Within rev-vdW-DF2, Sc_Si in RhSi(011) (MnP type, Si termination, depth 4.2 Å) (c > a > b cell setting) is found to have a height of Sc above the clean surface's top atoms of -4.20 Å, a displacement of Sc from the lattice site of 0.15 Å, a distance from Sc to the nearest Rh of 2.53 Å, a distance from Sc to the nearest Si of 2.80 Å, a Bader charge of Sc of 1.41 e and a largest displacement of a host atom of 0.34 Å.